Computed values

gaseous Ge(O)H, name: hydridooxogermanium / ωB97X-D3(BJ) / mode 1 harmonic frequency (3 modes sorted low to high): 478 1/cm / mode 2 harmonic frequency (3 modes sorted low to high): 930 1/cm / mode 3 harmonic frequency (3 modes sorted low to high): 1833 1/cm
InGaZnO4 in P2/m, interstitial H next to interstitial O, Ga and Zn ordered in rows, charge -1, C1 but nearly Cs symmetry, local vibrational mode: the 2nd highest of 4 found about its light atoms, a bend or wag of H across its bond to O / DFT-r2SCAN (remark: the defect has a further local mode, which wasn't calculated) / harmonic wavenumber: 831 1/cm / harmonic vibrational frequency with ¹⁸O substituted for ¹⁶O at the defect O atom: 825 1/cm / harmonic vibrational frequency with one ¹⁶O atom 2.36 Å from the defect's O replaced by ¹⁸O: 829 1/cm
zinc-blende InP in F-43m, P on In's site next to Si on In's site, charge +1, Cs symmetry, local vibrational mode: the 9th highest of 10 found about its light atoms, in a phonon gap / DFT-r2SCAN (remark: its lab check passed, but had no case like this; the defect has a further local mode, which wasn't calculated; further local modes may be missing) / harmonic wavenumber: 207 1/cm / harmonic LVM frequency ω with ³⁰Si instead of ²⁸Si as the defect Si atom: 205 1/cm
Si, Te_{Si}-N_{i}, charge +1, Cs symmetry, local vibrational mode: the 3rd highest of 3, mostly of atoms other than the defect's N / DFT-r2SCAN / harmonic wavenumber: 599 1/cm / harmonic frequency calculated in the 64-atom host supercell with one k-point: 602 1/cm / ν̃_harm (¹⁴N → ¹⁵N at the defect's N): 598 1/cm / harmonic wavenumber for ²⁸Si → ³⁰Si substitution at a site 1.76 Å from the N atom of the defect: 589 1/cm
gaseous SiClI⁺, doublet, cation of: chloroiodosilylene / ωB97X-D3(BJ) / mode 1 harmonic frequency (3 modes sorted low to high): 138 1/cm / mode 2 harmonic frequency (3 modes sorted low to high): 391 1/cm / mode 3 harmonic frequency (3 modes sorted low to high): 668 1/cm
β-Si3N4(0001) with 6.0 NH2 and 6.0 NH per nm², gain peak (mostly the N-H stretch of hydrogen-bonded NH bonded to Hf and Si) in the infrared difference spectrum (after less before, reacting groups only, field normal to the surface, 20 cm-1 line width) of the step N-H* + Hf(MeCp)2Me(OMe) → N-Hf(MeCp)2(OMe)* + CH4, 1.5 nm² cell / r2SCAN+rVV10 (remark: such values missed their lab check in r2SCAN+rVV10; the product may have lower forms) / harmonic wavenumber: 3312 1/cm
Ge(100)-(2×1), with one H on each dimer atom, band of the C-H stretch of CH3 bonded to N (the lower in wavenumber of 2 such; 2 modes per cell) at the reacting site after the step Ge-H* + SiMe3(NMe2) → Ge-NMe2* + SiHMe3, 1.3 nm² cell / DFT-PBEsol (remark: the product may have lower forms) / harmonic freq. (intensity-weighted avg.): 2844 1/cm
quartz (SiO2) in No. 154, B_{Si}-Mg_{Si}, charge 0, C1 symmetry, local vibrational mode: the 3rd highest of 4, in a phonon gap / PBEsol at r2SCAN's lattice (remark: its lab check passed, but had no case like this; may lie within the host's longitudinal optical band) / harmonic wavenumber: 891 1/cm
OH-terminated α-Al2O3(0001) with 15.3 bridging OH nm⁻², band of the Al-O stretch of OH bonded to two Al (mixed with the motion of the slab's own bonds; one mode per cell) at the reacting site after the step O-H* + SiMe3Cl → O-SiMe3* + HCl, 1.4 nm² surface cell / HSE06-D3(BJ) (remark: such values missed their lab check in r2SCAN+rVV10; the product may have lower forms; less sure, as it couples to atoms that were held) / harmonic wavenumber: 665 1/cm
baddeleyite-type HfO2, Si_{Hf}-N_{i}, charge +2, C1 symmetry, local vibrational mode: the highest of 4 / DFT-r2SCAN (remark: its lab check passed, but had no case like this) / harmonic wavenumber: 1324 1/cm / ν̃_harm (¹⁴N → ¹⁵N at the defect's N): 1296 1/cm / harmonic LVM frequency ω with ³⁰Si instead of ²⁸Si as the defect Si atom: 1322 1/cm
cubic Y2O3, F_{O}-N_{O}, charge 0, C1 symmetry, local vibrational mode: the only one / RPBE at r2SCAN's lattice (remark: its lab check passed, but had no case like this; may lie within the host's longitudinal optical band) / harmonic wavenumber: 645 1/cm
4H-SiC in No. 186, B_{C}-O_{i}, 4H polytype, charge -1, Cs symmetry, local vibrational mode: the 2nd highest of 2 / PBEsol at r2SCAN's lattice (remark: may lie within the host's longitudinal optical band) / harmonic wavenumber: 957 1/cm
2H-WSe2 in P63/mmc, O on Se's site next to a vacancy of W, 2H polytype, at the measured lattice, charge 0, Cs symmetry, local vibrational mode: the 2nd highest of 4, an asymmetric W-O-W stretch / DFT-PBEsol (remark: the ground state's spin is unsure) / harmonic wavenumber: 451 1/cm
Cu(111) (clean), band of the C-C stretch of CH bonded to two C (mixed with the C-C stretch of CH bonded to two C and Cu; the 2nd highest in wavenumber of 3 such; one mode per cell) at the reacting site after the step aniline → NHPh* + H* (aniline dissociates at a bond to H), 0.9 nm² surface cell / r2SCAN+rVV10 (remark: such values missed their lab check in r2SCAN+rVV10; the product may have lower forms) / harmonic wavenumber: 1360 1/cm / harmonic freq. (deuterated, H → D): 1356 1/cm
GaAs, N_{As}-v_{As}, charge -1, C1 symmetry, local vibrational mode: the 3rd highest of 3 / PBEsol at r2SCAN's lattice / harmonic frequency calculated in the 64-atom host supercell with one k-point: 403 1/cm
hydroxylated monoclinic ZrO2(-111), with 4.5 bridging OH per nm², band of the Si-O stretch of O bonded to Si and two Zr (mixed with the skeletal bend at Si bonded to three C and O; one mode per cell) at the reacting site after the step O-H* + SiMe3(NMe2) → O-SiMe3* + HNMe2, 1.3 nm² cell / rev-vdW-DF2 (remark: such values missed their lab check in r2SCAN+rVV10; the product may have lower forms) / harmonic wavenumber: 867 1/cm
GaN, Mn_{Ga}-H_{i}, charge +1, Cs symmetry, local vibrational mode: the 2nd highest of 4, a bend or wag of H across its bond to N / DFT-r2SCAN (remark: may lie within the host's longitudinal optical band) / harmonic wavenumber: 769 1/cm / harmonic vibrational frequency with one ¹⁴N atom 1.02 Å from the defect's H replaced by ¹⁵N: 764 1/cm
c-In2O3, Zr_{In}-O_{i}, charge +1, C1 symmetry, local vibrational mode: the highest of 2, mainly a stretch of O-O / RPBE at r2SCAN's lattice (remark: its lab check passed, but had no case like this) / harmonic wavenumber: 886 1/cm
AlN(10-10) with NH2 and H coadsorbed one per site on all first-layer Al and N atoms respectively, band of the rock of CH2 bonded to C and N (mixed with the rock of CH3 bonded to C; the lower in wavenumber of 2 such; one mode per cell) at the reacting site after the step N-H* + Hf(NEtMe)4 → N-Hf(NEtMe)3* + HNEtMe, 0.9 nm² surface cell / r2SCAN+rVV10 (remark: noisy force constants; the product may have lower forms) / harmonic wavenumber: 809 1/cm / harmonic freq. (deuterated, H → D): 593 1/cm
Si0.5Ge0.5(100)-(2×1), with one H on each dimer atom, band of the bend of GeH bonded to Ge and two Si (2 modes per cell) at the reacting site after the step Si-H* + MoO2Cl2 → Si-MoO2Cl* + HCl, 1.2 nm² cell / r2SCAN+rVV10 (remark: one random arrangement of the alloy; the product may have lower forms) / harmonic freq. (intensity-weighted avg.): 566 1/cm / harmonic freq. (deuterated, H → D): 403 1/cm
beta-Ga2O3, C_{O}-C_{O}, charge -2, at a 3-fold site of O, Ci but nearly C2h symmetry, local vibrational mode: the 2nd highest of 3, shared by the defect's C and C / DFT-r2SCAN (remark: its lab check passed, but had no case like this; may lie within the host's longitudinal optical band) / harmonic wavenumber: 858 1/cm / harmonic wavenumber for ¹²C → ¹³C isotopic substitution at both C sites of the defect: 827 1/cm
fluorinated hexagonal La2O3(0001), with 15.0 F per nm², band of the skeletal bend at La bonded to five F and three O (mixed with the antisymmetric La-O stretch of O bonded to three La; the higher in wavenumber of 2 such; one mode per cell), 1.2 nm² surface cell / rev-vdW-DF2 (remark: such values missed their lab check in r2SCAN+rVV10; one of several forms of this termination) / harmonic wavenumber: 475 1/cm
rutile SnO2, In_{Sn}-H_{i}, charge 0, C1 symmetry, local vibrational mode: the 2nd highest of 3, a bend or wag of H across its bond to O / HSE06 at r2SCAN's lattice / harmonic wavenumber: 1183 1/cm
HfZrO4 in No. 7, v_{O}-H_{i}, polar orthorhombic phase, Hf and Zr in alternate (001) planes, charge -3, at a 3-fold site of O, C1 symmetry, local vibrational mode: the 3rd highest of 3 / DFT-r2SCAN (remark: may lie within the host's longitudinal optical band) / harmonic wavenumber: 792 1/cm / harmonic frequency calculated in the 96-atom host supercell with one k-point: 796 1/cm